Simulation summary

Within GGA-PBEsol, ordered Cd0.25Zn0.75O (No. 8) (remark: doubtful: the gap is so narrow that the bands may be inverted) is found to have a hole mass (harmonic mean over directions) of 0.195 m_e. SiO2 (No. 5) was studied in GLLB-SC (remark: doubtful), where its hole mass (harmonic mean over directions) equals 6.160 m_e. A 2D sheet of InS (uniaxially strained in-plane by -0.8%, normal to a shortest lattice vector) was studied in PBE+D2 (remark: doubtful), where its hole mass (harmonic mean over directions) equals 3.911 m_e. Within DFT-LDA, protoenstatite (MgSiO3) (under biaxial strain of -4.5% in the (010) plane, other dimensions fixed) is found to have a hole mass (harmonic mean over directions) of 1.892 m_e and a mean in-plane stress, positive in tension of -17.48 GPa. ordered AlAs0.75Sb0.25 (No. 160) was studied in mBJ, where its hole mass (harmonic mean over directions) equals 0.313 m_e. Within GGA-PBE, ordered In0.5Ga0.5AlO3 (No. 146) (-1.5% axial strain in the [11-20] direction) (remark: doubtful) is found to have a hole mass (harmonic mean over directions) of 1.624 m_e. LaYbAl2O6 (No. 164) was studied in GGA-PBEsol (remark: 4f levels left out), where its hole mass (harmonic mean over directions) equals 1.686 m_e. ordered Ge2.5Sn0.5N4 (No. 82) was studied in revTPSS (remark: doubtful), where its hole mass (harmonic mean over directions) equals 1.614 m_e. ordered Mg0.25Cd0.25Zn0.5S (No. 38) (under biaxial strain of +2.4% in the (010) plane) was studied in WC, where its hole mass (harmonic mean over directions) equals 0.417 m_e. Within DFT-LDA, Pb3STe2 (No. 139) (remark: doubtful: the gap is so narrow that the bands may be inverted) is found to have a hole mass (harmonic mean over directions) of 0.117 m_e. MgZn5O6 (No. 156) (under biaxial strain of +0.8% in the (10-10) plane) was studied in GGA-PBE (remark: doubtful: the differences between the cells may be largely numerical noise or rounding), where its hole mass (harmonic mean over directions) equals 0.579 m_e. Within DFT-LDA, MoWS2Se2 (P-6m2) (-0.75% biaxial strain in the (0001) plane) is found to have a hole mass (harmonic mean over directions) of 0.746 m_e. alpha-quartz GeO2 (No. 154) (under biaxial strain of +1% in the (0001) plane) was studied in LAK (remark: doubtful), where its hole mass (harmonic mean over directions) equals 4.948 m_e. Within rev-vdW-DF2, BaO (No. 129) (in the PbO lattice) (remark: doubtful) is found to have a hole mass (harmonic mean over directions) of 1.593 m_e. Within GGA-PBEsol, Hf3Si3N8 (No. 146) is found to have a hole mass (harmonic mean over directions) of 1.490 m_e. Within GGA-PBE, Rb2LiVS4 (No. 70) is found to have a hole mass (harmonic mean over directions) of 2.086 m_e.